Calculated properties

When TiPt5Ge (P4/mmm) is calculated with r²SCAN, the formation energy is -0.76 eV per atom. We ran r²SCAN+rVV10 on NiSnSb2S6 (P21/c) and found that its density is 4.68 g/cm³, its energy above competing phases is 28 meV/atom and its cohesive energy is 3.63 eV/atom. When TcAg2Zn (P4/nmm) is calculated with r²SCAN, the formation energy is 0.10 eV per atom. We ran r²SCAN+U on Zn4TiO5 (P-1) and found that its net magnetic moment is 0.00 μB per atom. When NiAs2O6 (P42/mnm) is calculated with r²SCAN+U, the bulk modulus is 222 GPa. We ran r²SCAN+rVV10 on TiRu2P3 (P212121) and found that its volume is 13.9 Å³ per atom. When the (211) cubic tetranickel nitride surface is calculated with r²SCAN, the surface energy is 1.95 J/m². We ran r²SCAN on SrNi4Si (P4/nmm) and found that its density is 5.84 g/cm³, its energy above competing phases is 201 meV/atom, its cohesive energy is 4.32 eV/atom and its states at Fermi level is 0.69 per eV per atom.